Calculated properties

At the PBE level, F substituting for O (2-fold site) in Ruddlesden-Popper Ba2PbO4 (I4/mmm) (12.5% F) shows a lattice parameter along the a axis of 4.401 Å, a unit-cell edge length c of 13.77 Å, an average nearest-neighbor distance at the doped site of 2.538 Å and a relative change in volume per atom of 3.855 %.